Relaxed structures from a DFT study of the etch step *La + *OH + HCl(g) → *La-Cl + H2O(g) (HCl turning OH into H2O) on hydroxylated hexagonal La2O3(0001), with 10.0 OH per nm²

They can include metastable forms, forms that only their symmetry keeps from distorting, and reference structures, such as a clean host or a free molecule. Many lattices were held, and may come from another functional. Learned potentials proposed many of the starting structures, and made any amorphous part.

A slab (1 Cl, 13 H, 36 La and 60 O atoms), relaxed in r2SCAN+rVV10 with the first 45 atoms held:
110
Lattice="11.7859 0 0 -5.893 10.2069 0 0 0 27.5" pbc="T T F"
O 1.963 1.134 6
O 5.891 1.134 6
O 9.82 1.134 6
O -0.001 4.536 6
O 3.927 4.536 6
O 7.856 4.536 6
O -1.966 7.938 6
O 1.963 7.938 6
O 5.891 7.938 6
La -0.001 2.267 6.603
La 3.928 2.267 6.603
La 7.856 2.267 6.603
La -1.965 5.67 6.603
La 1.963 5.67 6.603
La 5.892 5.67 6.603
La -3.93 9.072 6.603
La -0.001 9.072 6.603
La 3.928 9.072 6.603
O 3.926 0 8.106
O 7.855 0 8.106
O 11.784 0 8.106
O 1.962 3.402 8.106
O 5.891 3.402 8.106
O 9.82 3.402 8.106
O -0.002 6.805 8.106
O 3.926 6.805 8.106
O 7.855 6.805 8.106
La 1.96 1.131 9.585
La 5.888 1.131 9.585
La 9.817 1.131 9.585
La -0.005 4.533 9.585
La 3.924 4.533 9.585
La 7.853 4.533 9.585
La -1.969 7.936 9.585
La 1.96 7.936 9.585
La 5.888 7.936 9.585
O -0.004 2.265 10.241
O 3.924 2.265 10.241
O 7.853 2.265 10.241
O -1.968 5.668 10.241
O 1.96 5.668 10.241
O 5.889 5.668 10.241
O -3.933 9.07 10.241
O -0.004 9.07 10.241
O 3.924 9.07 10.241
O 5.851 1.051 12.005
O 1.914 1.154 12.037
O 9.861 1.191 12.031
O 5.905 7.929 11.952
O 3.965 4.57 12.11
O 7.778 4.573 12.056
O 0.005 4.583 12.24
O -1.883 7.849 12.165
O 1.946 7.907 12.162
La 3.894 2.226 12.702
La 7.815 2.217 12.69
La -0.007 2.259 12.728
La 5.885 5.775 12.726
La -3.939 9.068 12.702
La 0.008 9.085 12.688
La 4.01 9.125 12.72
La -2.068 5.595 12.792
La 2.046 5.642 12.8
O -5.683 9.864 14.196
O 5.79 2.7 14.269
O -3.96 7.099 14.29
O 4.075 7.297 14.257
O 3.68 0.056 14.396
O 8.15 0.226 14.385
O 2.483 3.237 14.389
O 9.016 3.309 14.356
H 5.884 3.59 14.698
O -0.235 2.453 15.093
O 0.073 8.646 15.065
O 5.835 5.164 15.217
O -1.556 5.797 15.239
O 1.781 5.826 15.244
La 1.765 1.21 15.624
La 5.938 7.802 15.727
La -2.078 8.011 15.754
La 2.234 8.072 15.799
La 5.811 0.763 15.854
La 9.561 1.473 15.868
La 3.731 4.577 15.945
La 8.074 4.738 15.902
La 0.106 4.467 16.214
O 4.49 9.543 16.654
O 3.946 2.203 16.805
O 7.274 2.553 16.752
O -4.032 9.329 16.779
O 4.088 6.776 17.112
O -3.856 6.695 17.314
O 1.809 10.034 17.296
O -1.972 3.645 17.368
O 0.917 2.418 17.485
H 4.128 9.383 17.534
O 0.331 7.204 17.62
O -1.054 9.413 17.616
H 7.467 2.356 17.676
H -4.072 9.002 17.682
H 3.757 2.173 17.75
H -0.148 8.042 17.895
H 3.828 6.585 18.022
H 1.331 9.887 18.119
H -1.712 9.739 18.238
H 1.349 2.713 18.294
H -1.758 3.419 18.279
H -3.827 6.661 18.274
H 0.744 6.766 18.384
Cl 2.153 4.933 18.606

A slab (1 Cl, 11 H, 36 La and 59 O atoms), relaxed in r2SCAN+rVV10 with the first 45 atoms held:
107
Lattice="11.7859 0 0 -5.893 10.2069 0 0 0 27.5" pbc="T T F"
O 1.963 1.134 6
O 5.891 1.134 6
O 9.82 1.134 6
O -0.001 4.536 6
O 3.927 4.536 6
O 7.856 4.536 6
O -1.966 7.938 6
O 1.963 7.938 6
O 5.891 7.938 6
La -0.001 2.267 6.603
La 3.928 2.267 6.603
La 7.856 2.267 6.603
La -1.965 5.67 6.603
La 1.963 5.67 6.603
La 5.892 5.67 6.603
La -3.93 9.072 6.603
La -0.001 9.072 6.603
La 3.928 9.072 6.603
O 3.926 0 8.106
O 7.855 0 8.106
O 11.784 0 8.106
O 1.962 3.402 8.106
O 5.891 3.402 8.106
O 9.82 3.402 8.106
O -0.002 6.805 8.106
O 3.926 6.805 8.106
O 7.855 6.805 8.106
La 1.96 1.131 9.585
La 5.888 1.131 9.585
La 9.817 1.131 9.585
La -0.005 4.533 9.585
La 3.924 4.533 9.585
La 7.853 4.533 9.585
La -1.969 7.936 9.585
La 1.96 7.936 9.585
La 5.888 7.936 9.585
O -0.004 2.265 10.241
O 3.924 2.265 10.241
O 7.853 2.265 10.241
O -1.968 5.668 10.241
O 1.96 5.668 10.241
O 5.889 5.668 10.241
O -3.933 9.07 10.241
O -0.004 9.07 10.241
O 3.924 9.07 10.241
O 5.889 7.911 11.943
O 5.891 1.054 12.019
O 1.901 1.175 12.031
O 9.876 1.172 12.032
O 3.986 4.57 12.088
O 7.798 4.571 12.091
O -1.929 7.902 12.13
O 1.912 7.897 12.127
O -0.005 4.56 12.312
La 3.912 2.229 12.685
La 7.869 2.228 12.683
La 5.89 5.772 12.73
La -4.006 9.103 12.734
La -0.006 9.077 12.666
La 3.987 9.096 12.731
La -0.003 2.218 12.803
La -2.06 5.648 12.755
La 2.053 5.646 12.751
O 5.859 9.833 14.135
O 5.899 2.798 14.184
O 2.502 3.267 14.331
O 9.298 3.253 14.329
O -4.028 7.231 14.3
O 4.017 7.195 14.294
O 3.629 0.208 14.414
O 8.147 0.177 14.416
H 5.893 3.651 14.689
O -0.019 8.659 15.032
O -1.693 5.881 15.15
O 1.66 5.898 15.138
O 5.902 5.213 15.242
O 0.021 2.268 15.323
La 5.883 7.812 15.742
La 5.89 0.794 15.77
La 2.112 1.398 15.848
La 9.725 1.373 15.806
La 3.689 4.717 15.833
La -2.144 8.067 15.831
La 2.113 8.076 15.83
La 8.094 4.676 15.859
La -0.002 4.537 15.982
O 7.517 2.423 16.681
O 4.321 2.491 16.674
O -4.326 9.426 16.751
O 4.269 9.409 16.765
O 7.904 6.657 17.244
O -1.824 3.564 17.331
O 1.849 3.595 17.332
O 3.857 6.661 17.253
O 1.518 9.927 17.428
O -1.63 9.98 17.386
H 7.602 2.107 17.589
H 4.218 2.228 17.596
H -3.936 9.321 17.627
H 3.9 9.299 17.649
Cl -0.02 6.939 17.888
H 1.06 9.462 18.138
H -3.801 6.74 18.199
H 3.772 6.75 18.206
H -1.213 9.629 18.18
H -1.916 3.62 18.287
H 1.92 3.702 18.285

A slab (1 Cl, 11 H, 36 La and 59 O atoms), relaxed in r2SCAN+rVV10 with the first 45 atoms held:
107
Lattice="11.7859 0 0 -5.893 10.2069 0 0 0 27.5" pbc="T T F"
O 1.963 1.134 6
O 5.891 1.134 6
O 9.82 1.134 6
O -0.001 4.536 6
O 3.927 4.536 6
O 7.856 4.536 6
O -1.966 7.938 6
O 1.963 7.938 6
O 5.891 7.938 6
La -0.001 2.267 6.603
La 3.928 2.267 6.603
La 7.856 2.267 6.603
La -1.965 5.67 6.603
La 1.963 5.67 6.603
La 5.892 5.67 6.603
La -3.93 9.072 6.603
La -0.001 9.072 6.603
La 3.928 9.072 6.603
O 3.926 0 8.106
O 7.855 0 8.106
O 11.784 0 8.106
O 1.962 3.402 8.106
O 5.891 3.402 8.106
O 9.82 3.402 8.106
O -0.002 6.805 8.106
O 3.926 6.805 8.106
O 7.855 6.805 8.106
La 1.96 1.131 9.585
La 5.888 1.131 9.585
La 9.817 1.131 9.585
La -0.005 4.533 9.585
La 3.924 4.533 9.585
La 7.853 4.533 9.585
La -1.969 7.936 9.585
La 1.96 7.936 9.585
La 5.888 7.936 9.585
O -0.004 2.265 10.241
O 3.924 2.265 10.241
O 7.853 2.265 10.241
O -1.968 5.668 10.241
O 1.96 5.668 10.241
O 5.889 5.668 10.241
O -3.933 9.07 10.241
O -0.004 9.07 10.241
O 3.924 9.07 10.241
O 5.888 7.91 11.941
O 5.889 1.055 12.019
O 1.9 1.171 12.032
O 9.877 1.172 12.033
O 3.982 4.568 12.091
O 7.794 4.569 12.091
O -1.925 7.9 12.129
O 1.916 7.901 12.129
O -0.004 4.56 12.313
La 3.909 2.227 12.685
La 7.868 2.228 12.685
La 5.888 5.772 12.733
La -4.002 9.096 12.733
La -0.005 9.079 12.668
La 3.993 9.098 12.732
La -0.004 2.219 12.804
La -2.062 5.648 12.752
La 2.053 5.648 12.752
O 5.889 9.817 14.141
O 5.887 2.797 14.187
O 2.479 3.257 14.325
O 9.293 3.261 14.329
O -4.03 7.203 14.293
O 4.018 7.206 14.291
O 3.63 0.191 14.417
O 8.144 0.196 14.418
H 5.888 3.651 14.691
O -0.003 8.661 15.032
O -1.68 5.892 15.141
O 1.672 5.888 15.141
O 5.887 5.21 15.244
O -0.007 2.255 15.325
La 5.885 7.814 15.745
La 5.891 0.794 15.776
La 2.082 1.382 15.829
La 9.691 1.385 15.832
La 3.685 4.694 15.842
La 8.091 4.701 15.842
La -2.131 8.071 15.83
La 2.122 8.066 15.826
La -0.006 4.53 15.969
O 4.287 2.455 16.676
O 7.484 2.461 16.678
O -4.3 9.414 16.76
O 4.29 9.416 16.764
O 3.865 6.653 17.241
O 7.915 6.658 17.247
O -1.842 3.583 17.329
O 1.828 3.576 17.327
O -1.574 9.947 17.41
O 1.585 9.945 17.409
H 4.189 2.18 17.596
H 7.586 2.198 17.601
H -3.919 9.308 17.64
H 3.86 9.339 17.625
Cl -0.002 6.931 17.88
H -3.784 6.746 18.201
H 3.792 6.766 18.193
H -1.143 9.535 18.168
H 1.138 9.544 18.164
H -1.905 3.683 18.283
H 1.9 3.676 18.28

A slab (1 Cl, 11 H, 36 La and 59 O atoms), relaxed in r2SCAN+rVV10 with the first 45 atoms held:
107
Lattice="11.7859 0 0 -5.893 10.2069 0 0 0 27.5" pbc="T T F"
O 1.963 1.134 6
O 5.891 1.134 6
O 9.82 1.134 6
O -0.001 4.536 6
O 3.927 4.536 6
O 7.856 4.536 6
O -1.966 7.938 6
O 1.963 7.938 6
O 5.891 7.938 6
La -0.001 2.267 6.603
La 3.928 2.267 6.603
La 7.856 2.267 6.603
La -1.965 5.67 6.603
La 1.963 5.67 6.603
La 5.892 5.67 6.603
La -3.93 9.072 6.603
La -0.001 9.072 6.603
La 3.928 9.072 6.603
O 3.926 0 8.106
O 7.855 0 8.106
O 11.784 0 8.106
O 1.962 3.402 8.106
O 5.891 3.402 8.106
O 9.82 3.402 8.106
O -0.002 6.805 8.106
O 3.926 6.805 8.106
O 7.855 6.805 8.106
La 1.96 1.131 9.585
La 5.888 1.131 9.585
La 9.817 1.131 9.585
La -0.005 4.533 9.585
La 3.924 4.533 9.585
La 7.853 4.533 9.585
La -1.969 7.936 9.585
La 1.96 7.936 9.585
La 5.888 7.936 9.585
O -0.004 2.265 10.241
O 3.924 2.265 10.241
O 7.853 2.265 10.241
O -1.968 5.668 10.241
O 1.96 5.668 10.241
O 5.889 5.668 10.241
O -3.933 9.07 10.241
O -0.004 9.07 10.241
O 3.924 9.07 10.241
O 5.882 1.045 12.017
O 1.897 1.167 12.044
O 9.886 1.174 12.04
O 5.888 7.926 11.959
O 3.979 4.573 12.094
O 7.786 4.58 12.083
O -1.921 7.889 12.13
O 1.924 7.899 12.133
O -0.002 4.558 12.257
La 3.91 2.222 12.675
La 7.863 2.225 12.674
La -2.056 5.631 12.744
La 5.884 5.78 12.728
La -3.984 9.092 12.75
La -0.001 9.071 12.66
La -0.005 2.236 12.81
La 2.044 5.639 12.756
La 3.989 9.105 12.751
O 5.883 2.796 14.189
O 5.94 9.872 14.177
O 2.514 3.219 14.32
O 9.22 3.253 14.326
O -4.02 7.193 14.321
O 4.02 7.256 14.317
O 3.651 0.182 14.443
O 8.101 0.264 14.401
H 5.88 3.666 14.67
O -0.001 8.698 15.031
O 1.7 5.826 15.143
O -1.679 5.863 15.123
O 5.859 5.202 15.225
O -0.054 2.358 15.344
La 5.922 0.813 15.707
La 2.001 1.364 15.766
La 9.669 1.413 15.835
La 8.064 4.697 15.818
La 5.886 7.82 15.753
La 3.688 4.631 15.858
La -2.062 7.99 15.882
La 2.069 8.004 15.908
La -0.008 4.633 16.176
O 4.239 2.344 16.675
O 7.436 2.49 16.706
O -4.189 9.367 16.754
O 4.307 9.43 16.767
O 3.867 6.622 17.256
O 7.934 6.608 17.278
O 0.029 6.901 17.28
O 1.845 3.549 17.373
O -1.891 3.592 17.374
O 1.639 9.95 17.379
H 4.189 2.097 17.607
H 7.526 2.18 17.615
H 3.838 9.38 17.61
H -3.923 9.28 17.677
H 1.018 9.827 18.11
H 3.882 6.726 18.211
H -3.812 6.754 18.228
H -0.077 7.269 18.163
Cl -1.44 9.824 18.201
H 2.077 3.446 18.3
H 9.621 3.585 18.295

A slab (1 Cl, 11 H, 36 La and 59 O atoms), relaxed in r2SCAN+rVV10 with the first 45 atoms held:
107
Lattice="11.7859 0 0 -5.893 10.2069 0 0 0 27.5" pbc="T T F"
O 1.963 1.134 6
O 5.892 1.134 6
O 9.82 1.134 6
O -0.001 4.536 6
O 3.927 4.536 6
O 7.856 4.536 6
O -1.966 7.938 6
O 1.963 7.938 6
O 5.892 7.938 6
La -0.001 2.267 6.603
La 3.928 2.267 6.603
La 7.856 2.267 6.603
La -1.965 5.67 6.603
La 1.963 5.67 6.603
La 5.892 5.67 6.603
La -3.93 9.072 6.603
La -0.001 9.072 6.603
La 3.928 9.072 6.603
O 3.926 0 8.106
O 7.855 0 8.106
O 11.784 0 8.106
O 1.962 3.402 8.106
O 5.891 3.402 8.106
O 9.82 3.402 8.106
O -0.002 6.805 8.106
O 3.926 6.805 8.106
O 7.855 6.805 8.106
La 1.96 1.131 9.585
La 5.888 1.131 9.585
La 9.817 1.131 9.585
La -0.005 4.533 9.585
La 3.924 4.533 9.585
La 7.853 4.533 9.585
La -1.969 7.936 9.585
La 1.96 7.936 9.585
La 5.888 7.936 9.585
O -0.004 2.265 10.241
O 3.924 2.265 10.241
O 7.853 2.265 10.241
O -1.968 5.668 10.241
O 1.96 5.668 10.241
O 5.889 5.668 10.241
O -3.933 9.07 10.241
O -0.004 9.07 10.241
O 3.924 9.07 10.241
O 5.89 7.915 11.943
O 5.893 1.052 12.017
O 1.902 1.176 12.034
O 9.875 1.17 12.029
O 3.991 4.569 12.086
O 7.799 4.569 12.094
O -1.936 7.904 12.135
O 1.906 7.892 12.128
O -0.006 4.561 12.312
La 3.917 2.227 12.687
La 7.869 2.226 12.68
La 2.057 5.643 12.75
La 5.89 5.776 12.734
La -4.012 9.108 12.737
La -0.009 9.076 12.669
La 3.98 9.091 12.729
La -0.004 2.219 12.798
La -2.06 5.646 12.759
O 5.817 9.843 14.146
O 5.908 2.787 14.193
O 9.31 3.245 14.322
O 2.528 3.272 14.336
O 4.025 7.175 14.286
O -4.036 7.255 14.305
O 3.632 0.214 14.417
O 8.148 0.158 14.411
H 5.9 3.646 14.688
O -0.027 8.652 15.033
O 1.658 5.899 15.133
O 5.92 5.203 15.242
O -1.71 5.869 15.158
O 0.053 2.275 15.313
La 5.897 0.786 15.779
La 9.767 1.35 15.771
La 3.701 4.722 15.83
La 5.877 7.811 15.755
La -2.153 8.06 15.831
La 2.107 8.072 15.827
La 2.14 1.408 15.862
La 8.099 4.645 15.876
La 0.002 4.537 15.983
O 7.555 2.377 16.683
O 4.35 2.505 16.687
O -4.339 9.435 16.747
O 4.247 9.403 16.787
O 3.865 6.656 17.249
O 7.892 6.65 17.238
O -1.803 3.538 17.327
O 1.862 3.603 17.332
O 1.488 9.884 17.449
O -1.655 9.981 17.38
H 7.644 2.054 17.589
H 4.237 2.262 17.613
H -3.929 9.342 17.615
H 3.829 9.332 17.654
Cl -0.033 6.926 17.89
H 1.005 9.389 18.123
H -3.813 6.738 18.192
H 3.786 6.79 18.198
H -1.241 9.656 18.187
H -1.898 3.563 18.284
H 1.922 3.738 18.282

A slab (1 Cl, 11 H, 36 La and 59 O atoms), relaxed in r2SCAN+rVV10 with the first 45 atoms held:
107
Lattice="11.7859 0 0 -5.893 10.2069 0 0 0 27.5" pbc="T T F"
O 1.963 1.134 6
O 5.891 1.134 6
O 9.82 1.134 6
O -0.001 4.536 6
O 3.927 4.536 6
O 7.856 4.536 6
O -1.966 7.938 6
O 1.963 7.938 6
O 5.891 7.938 6
La -0.001 2.267 6.603
La 3.928 2.267 6.603
La 7.856 2.267 6.603
La -1.965 5.67 6.603
La 1.963 5.67 6.603
La 5.892 5.67 6.603
La -3.93 9.072 6.603
La -0.001 9.072 6.603
La 3.928 9.072 6.603
O 3.926 0 8.106
O 7.855 0 8.106
O 11.784 0 8.106
O 1.962 3.402 8.106
O 5.891 3.402 8.106
O 9.82 3.402 8.106
O -0.002 6.805 8.106
O 3.926 6.805 8.106
O 7.855 6.805 8.106
La 1.96 1.131 9.585
La 5.888 1.131 9.585
La 9.817 1.131 9.585
La -0.005 4.533 9.585
La 3.924 4.533 9.585
La 7.853 4.533 9.585
La -1.969 7.936 9.585
La 1.96 7.936 9.585
La 5.888 7.936 9.585
O -0.004 2.265 10.241
O 3.924 2.265 10.241
O 7.853 2.265 10.241
O -1.968 5.668 10.241
O 1.96 5.668 10.241
O 5.889 5.668 10.241
O -3.933 9.07 10.241
O -0.004 9.07 10.241
O 3.924 9.07 10.241
O 5.89 7.911 11.941
O 5.89 1.056 12.017
O 1.9 1.171 12.033
O 9.878 1.172 12.032
O 3.986 4.569 12.089
O 7.797 4.57 12.09
O -1.928 7.903 12.129
O 1.912 7.9 12.128
O -0.006 4.56 12.316
La 3.91 2.227 12.685
La 7.869 2.228 12.685
La 2.054 5.647 12.749
La 5.889 5.772 12.732
La -4.004 9.099 12.734
La -0.007 9.08 12.667
La 3.991 9.097 12.731
La -0.003 2.219 12.806
La -2.062 5.649 12.753
O 5.869 9.822 14.141
O 5.894 2.799 14.186
O 2.487 3.266 14.325
O 9.299 3.261 14.327
O -4.029 7.219 14.298
O 4.022 7.196 14.288
O 3.632 0.203 14.417
O 8.146 0.191 14.417
H 5.892 3.653 14.69
O -0.01 8.666 15.034
O -1.686 5.89 15.145
O 1.665 5.897 15.134
O 5.898 5.213 15.245
O 0.01 2.258 15.322
La 5.881 7.815 15.745
La 5.896 0.798 15.777
La 2.102 1.392 15.841
La 9.711 1.379 15.821
La 3.688 4.71 15.832
La -2.134 8.073 15.835
La 2.118 8.072 15.825
La 8.095 4.691 15.851
La -0.001 4.533 15.963
O 7.507 2.444 16.683
O 4.308 2.479 16.672
O -4.304 9.419 16.749
O 4.28 9.416 16.773
O 3.86 6.657 17.241
O 7.913 6.659 17.249
O -1.826 3.574 17.328
O 1.84 3.591 17.326
O 1.562 9.93 17.421
O -1.597 9.973 17.399
H 4.205 2.217 17.595
H 7.602 2.17 17.603
H -3.932 9.313 17.632
H 3.837 9.345 17.628
Cl -0.003 6.938 17.881
H 1.098 9.491 18.144
H -3.789 6.744 18.203
H 3.785 6.777 18.192
H -1.187 9.593 18.184
H -1.893 3.659 18.283
H 1.905 3.721 18.276

A slab (1 Cl, 11 H, 36 La and 59 O atoms), relaxed in r2SCAN+rVV10 with the first 45 atoms held:
107
Lattice="11.7859 0 0 -5.893 10.2069 0 0 0 27.5" pbc="T T F"
O 1.963 1.134 6
O 5.891 1.134 6
O 9.82 1.134 6
O -0.001 4.536 6
O 3.927 4.536 6
O 7.856 4.536 6
O -1.966 7.938 6
O 1.963 7.938 6
O 5.891 7.938 6
La -0.001 2.267 6.603
La 3.928 2.267 6.603
La 7.856 2.267 6.603
La -1.965 5.67 6.603
La 1.963 5.67 6.603
La 5.892 5.67 6.603
La -3.93 9.072 6.603
La -0.001 9.072 6.603
La 3.928 9.072 6.603
O 3.926 0 8.106
O 7.855 0 8.106
O 11.784 0 8.106
O 1.962 3.402 8.106
O 5.891 3.402 8.106
O 9.82 3.402 8.106
O -0.002 6.805 8.106
O 3.926 6.805 8.106
O 7.855 6.805 8.106
La 1.96 1.131 9.585
La 5.888 1.131 9.585
La 9.817 1.131 9.585
La -0.005 4.533 9.585
La 3.924 4.533 9.585
La 7.853 4.533 9.585
La -1.969 7.936 9.585
La 1.96 7.936 9.585
La 5.888 7.936 9.585
O -0.004 2.265 10.241
O 3.924 2.265 10.241
O 7.853 2.265 10.241
O -1.968 5.668 10.241
O 1.96 5.668 10.241
O 5.889 5.668 10.241
O -3.933 9.07 10.241
O -0.004 9.07 10.241
O 3.924 9.07 10.241
O 5.894 1.044 12.015
O 1.893 1.173 12.041
O 9.881 1.167 12.044
O 5.887 7.928 11.958
O 3.989 4.58 12.084
O 7.795 4.572 12.091
O -1.932 7.897 12.132
O 1.915 7.89 12.132
O -0.005 4.561 12.255
La 3.916 2.225 12.673
La 7.865 2.221 12.675
La 2.049 5.631 12.747
La 5.894 5.781 12.73
La -0.007 9.07 12.661
La -0.003 2.239 12.805
La -2.056 5.638 12.756
La -3.995 9.101 12.75
La 3.978 9.093 12.75
O 5.89 2.791 14.191
O 5.858 9.873 14.183
O 2.556 3.249 14.325
O 9.253 3.222 14.319
O -4.034 7.234 14.306
O 4.012 7.208 14.325
O 3.678 0.25 14.399
O 8.129 0.187 14.443
H 5.89 3.663 14.67
O 0.001 8.692 15.029
O -1.704 5.826 15.141
O 1.681 5.854 15.132
O 5.904 5.196 15.229
O 0.032 2.365 15.332
La 5.855 0.806 15.708
La 2.089 1.403 15.815
La 9.769 1.368 15.768
La 3.71 4.68 15.836
La 5.894 7.818 15.755
La 8.084 4.634 15.852
La -2.071 8.002 15.909
La 2.064 7.986 15.88
La -0.003 4.634 16.181
O 7.526 2.349 16.676
O 4.318 2.461 16.707
O -4.295 9.422 16.768
O 4.195 9.372 16.753
O 3.848 6.608 17.279
O 7.911 6.617 17.252
O -0.041 6.9 17.282
O -1.862 3.549 17.37
O 1.867 3.574 17.376
O -1.621 9.928 17.393
H 4.229 2.116 17.604
H 7.58 2.111 17.61
H -3.825 9.381 17.611
H 3.913 9.291 17.672
H -0.987 9.79 18.11
H 7.898 6.729 18.207
H 3.81 6.764 18.227
H 0.07 7.27 18.164
Cl 1.452 9.814 18.201
H 9.695 3.448 18.298
H 2.152 3.542 18.294

A slab (1 Cl, 11 H, 36 La and 59 O atoms), relaxed in r2SCAN+rVV10 with the first 45 atoms held:
107
Lattice="11.7859 0 0 -5.893 10.2069 0 0 0 27.5" pbc="T T F"
O 1.963 1.134 6
O 5.891 1.134 6
O 9.82 1.134 6
O -0.001 4.536 6
O 3.927 4.536 6
O 7.856 4.536 6
O -1.966 7.938 6
O 1.963 7.938 6
O 5.891 7.938 6
La -0.001 2.267 6.603
La 3.928 2.267 6.603
La 7.856 2.267 6.603
La -1.965 5.67 6.603
La 1.963 5.67 6.603
La 5.892 5.67 6.603
La -3.93 9.072 6.603
La -0.001 9.072 6.603
La 3.928 9.072 6.603
O 3.926 0 8.106
O 7.855 0 8.106
O 11.784 0 8.106
O 1.962 3.402 8.106
O 5.891 3.402 8.106
O 9.82 3.402 8.106
O -0.002 6.805 8.106
O 3.926 6.805 8.106
O 7.855 6.805 8.106
La 1.96 1.131 9.585
La 5.888 1.131 9.585
La 9.817 1.131 9.585
La -0.005 4.533 9.585
La 3.924 4.533 9.585
La 7.853 4.533 9.585
La -1.969 7.936 9.585
La 1.96 7.936 9.585
La 5.888 7.936 9.585
O -0.004 2.265 10.241
O 3.924 2.265 10.241
O 7.853 2.265 10.241
O -1.968 5.668 10.241
O 1.96 5.668 10.241
O 5.889 5.668 10.241
O -3.933 9.07 10.241
O -0.004 9.07 10.241
O 3.924 9.07 10.241
O 5.889 7.912 11.942
O 5.888 1.054 12.018
O 1.9 1.171 12.032
O 9.876 1.174 12.031
O 3.981 4.569 12.093
O 7.792 4.569 12.09
O -1.923 7.898 12.128
O 1.919 7.901 12.131
O -0.004 4.559 12.312
La 3.909 2.226 12.683
La 7.866 2.229 12.686
La 5.888 5.774 12.734
La -3.998 9.096 12.733
La -0.004 9.078 12.668
La 3.997 9.101 12.734
La -0.006 2.219 12.803
La -2.063 5.645 12.752
La 2.052 5.647 12.753
O 5.903 9.831 14.141
O 5.881 2.794 14.189
O 2.48 3.254 14.326
O 9.284 3.263 14.329
O -4.03 7.202 14.294
O 4.024 7.221 14.296
O 3.633 0.182 14.414
O 8.148 0.201 14.42
H 5.888 3.65 14.69
O 0.006 8.658 15.032
O -1.675 5.892 15.14
O 1.684 5.881 15.146
O 5.883 5.209 15.243
O -0.019 2.264 15.324
La 5.891 0.79 15.778
La 2.064 1.374 15.813
La 9.681 1.389 15.84
La 3.687 4.676 15.85
La 8.091 4.706 15.841
La 5.891 7.813 15.752
La -2.123 8.072 15.829
La 2.132 8.063 15.827
La -0.003 4.533 15.976
O 4.271 2.43 16.684
O 7.471 2.474 16.68
O -4.278 9.412 16.771
O 4.307 9.421 16.764
O 3.872 6.649 17.238
O 7.913 6.657 17.246
O -1.849 3.586 17.33
O 1.821 3.565 17.329
O -1.542 9.925 17.424
O 1.611 9.955 17.401
H 4.178 2.138 17.6
H 7.575 2.217 17.604
H -3.877 9.329 17.644
H 3.873 9.345 17.623
Cl 0.011 6.929 17.885
H -1.091 9.474 18.148
H -3.796 6.771 18.197
H 3.793 6.751 18.191
H 1.182 9.585 18.181
H -1.911 3.694 18.283
H 1.908 3.651 18.283
